DFT results

LDA+U predicts that C4Cl3CoO4Sn in R3 (remark: doubtful) has a hole mass (harmonic mean over directions) of 7.779 m_e.